Simulation summary

N₂H₄* → 2 NH₂* on Cp-precovered Ru(0001) (1.3 Cp/nm²), surface cell area 1.59 nm² by r²SCAN+rVV10//rev-vdW-DF2 (remark: not checked against measurements) => energy of reaction with all species adsorbed separately -2.00 eV